Computed values

[r2SCAN meta-GGA] Sn₃PtCa₂ (space group Cm): calculated band gap with spin-orbit coupling = 0.00 eV
[r2SCAN meta-GGA] PtPdYCa (space group Amm2): reflectance (450 nm) = 47 %, reflectance (550 nm) = 47 %, reflectance (633 nm) = 50 %, reflectance (650 nm) = 52 %
[r2SCAN meta-GGA] PtPrSi (space group I4₁md): colour CIELAB (L*) = 75, colour CIELAB (a*) = 2, colour CIELAB (b*) = 17, colour CIELAB (C*) = 17
[r2SCAN meta-GGA] Ga₄Ir₃RhSr₂ (space group P-4m2): volume = 19 Å³ per atom
[r2SCAN shifted to the HSE06 gap] AgIrNa₂H₆ (space group P-3m1): refractive index at long wavelengths = 1.91, electronic permittivity = 3.66, refractive index at 589 nm = 1.97, birefringence at long wavelengths = 0.213, birefringence at 589 nm = 0.248, Abbe number = 22
[r2SCAN meta-GGA] Ni9PdSb2 (space group P4/mmm): field gradient Vzz (Pd) = -1.49 ×10²¹ V/m², field gradient's asymmetry (Pd) = 0.00, quadrupole coupling size (Pd) = 23.7 MHz, highest NQR line (Pd) = 7.11 MHz, field gradient Vzz (Sb) = 0.25 ×10²¹ V/m², field gradient's asymmetry (Sb) = 0.00
[r2SCAN + SOC] Tl₂SnB₂O₆ (space group R-3m): r2SCAN gap with the coupling = 3.64 eV
[r2SCAN meta-GGA] B33 PtHf: width of hyperbolic range = 0.00 eV, mean interband ε2 from 800 to 2500 nm = 39
[r2SCAN meta-GGA] CaZrB₂O₆ (space group R-3): electrons per atom (filled shells, Zr 4d) = 1.7, band centre from the valence band top (filled shells, Zr 4d) = -3.46 eV, electrons per atom (filled shells, B 2p) = 1.0, band centre from the valence band top (filled shells, B 2p) = -4.22 eV, electrons per atom (filled shells, O 2p) = 5.0, band centre from the valence band top (filled shells, O 2p) = -2.50 eV
[r2SCAN meta-GGA] Sn₂Ga₆Mg (space group C2/m): states at the Fermi level per eV per atom of its element (Ga 4s) = 0.091, states at the Fermi level per eV per atom of its element (Ga 4p) = 0.26, states at the Fermi level per eV per atom of its element (Sn 5s) = 0.059, states at the Fermi level per eV per atom of its element (Sn 5p) = 0.43
[r2SCAN+rVV10] C18H20N4O4 (space group P1): elastic constant (C24) = 0.6 GPa, elastic constant (C25) = 1.0 GPa, elastic constant (C26) = 0.8 GPa, elastic constant (C34) = -2.6 GPa, elastic constant (C35) = 4.4 GPa, elastic constant (C36) = -2.6 GPa
[r2SCAN meta-GGA] RuMn₂Hf₃ (space group Cmmm) (remark: metallic, and in good metals electrons carry most of the heat): bulk over shear modulus = 1.76, longitudinal sound speed = 4.55 km/s, transverse sound speed = 2.58 km/s, mean sound speed = 2.87 km/s, Debye temperature = 336 K, minimum lattice thermal conductivity = 0.83 W/(m K)